When Ga on Hf's site next to W on Hf's site in HfZrO4 (space group Pc) (polar orthorhombic phase, Hf and Zr in alternate (001) planes, charge -2, spin 3/2, about C1 symmetry, nucleus: Ga with 6 O at 1.93 to 2.19 Å, part of the defect, 3.52 Å from the atom with the most spin) is calculated with DD-PBE0 on HSE06 geometries (remark: the isotropic part lacks core polarization), the isotropic ⁶⁹Ga hyperfine coupling a is 32.6 MHz and the axial ⁶⁹Ga hyperfine coupling b (A∥ = a + 2b) is 0.65 MHz. We ran PBEsol on HSE06 geometries on Ca on Ga's site next to Sc on Ga's site in wurtzite GaN (space group P63mc) (charge +1, spin 1, about Cs symmetry, nucleus: Ga with 4 N at 1.93 to 1.95 Å, 4.66 Å from the atom with the most spin, mean of 2 alike) (remark: the isotropic part lacks core polarization) and found that its isotropic ⁶⁹Ga hyperfine coupling a is -6.94 MHz and its axial ⁶⁹Ga hyperfine coupling b (A∥ = a + 2b) is 1.09 MHz. When the (V_O + Ga_Ti) complex in rutile TiO2 (charge +2, spin 1/2, about C1 symmetry, nucleus: Ga with 5 O at 1.84 to 2.02 Å, part of the defect, 2.02 Å from the atom with the most spin) is calculated with r²SCAN on HSE06 geometries (remark: the isotropic part lacks core polarization; in a test radical the isotropic part was over 25% off the all-electron value), the isotropic ⁶⁹Ga hyperfine coupling a is -62.4 MHz and the axial ⁶⁹Ga hyperfine coupling b (A∥ = a + 2b) is -1.91 MHz. When the (V_P + Zn_Ga) complex in gallium phosphide GaP (charge +1, spin 1/2, about C3v symmetry, nucleus: Ga with 3 P at 2.32 Å, with the most spin, mean of 3 alike) is calculated with DD-PBE0 on HSE06 geometries (remark: this charge is never the stable one; the isotropic part lacks core polarization), the isotropic ⁶⁹Ga hyperfine coupling a is 117 MHz and the axial ⁶⁹Ga hyperfine coupling b (A∥ = a + 2b) is 36.3 MHz. When the (V_O + Zn_Ga) complex in monoclinic Ga2O3 (charge 0, spin 1/2, on the O site with 3 Ga at a mean 1.91 Å and the Ga site with 6 O at a mean 2.00 Å, about C1 symmetry, nucleus: Ga with 3 O at 1.84 to 1.88 Å, with the most spin) is calculated with r²SCAN on HSE06 geometries (remark: this charge is never the stable one; the isotropic part lacks core polarization; in a test radical the isotropic part was over 25% off the all-electron value), the isotropic ⁶⁹Ga hyperfine coupling a is 2446 MHz and the axial ⁶⁹Ga hyperfine coupling b (A∥ = a + 2b) is 75.3 MHz. When the point defect Na_Ga in gallium arsenide GaAs (charge -1, spin 1/2, about C3v symmetry, nucleus: Ga with 4 As at 2.44 to 2.45 Å, 5.84 Å from the atom with the most spin, mean of 3 alike) is calculated with PBEsol on HSE06 geometries (remark: the isotropic part lacks core polarization), the isotropic ⁶⁹Ga hyperfine coupling a is 14.6 MHz and the axial ⁶⁹Ga hyperfine coupling b (A∥ = a + 2b) is 3.72 MHz. When the (W_In + N_O) complex in monoclinic indium gallium zinc oxide InGaZnO4 (space group P2/m) (Ga and Zn ordered in rows, charge +1, spin 1/2, on the In site with 6 O at a mean 2.19 Å and the O site with 1 Ga and 3 In at a mean 2.15 Å, about Cs symmetry, nucleus: Ga with 4 O at 1.88 to 2.08 Å and 1 N at 2.04 Å, 3.48 Å from the atom with the most spin) is calculated with HSE (remark: sensitive to the k-mesh; rough, as it's sensitive to the k-mesh; the isotropic part lacks core polarization), the isotropic ⁶⁹Ga hyperfine coupling a is 2.80 MHz and the axial ⁶⁹Ga hyperfine coupling b (A∥ = a + 2b) is -0.62 MHz.